Calculations on BH3* → BH2* + H* on Mo(110) precovered with 8.0 O/nm² (slab cell with a surface area of 1.12 nm²) with r²SCAN+rVV10//rev-vdW-DF2 (remark: the same calculation in rev-vdW-DF2 missed its lab check on clean surfaces' barriers) yield a reverse E_a relative to isolated adsorbed products of 0.48 eV and a transition-state destabilization relative to the clean surface, both energies referenced to the gas (positive = less stable) of 0.83 eV.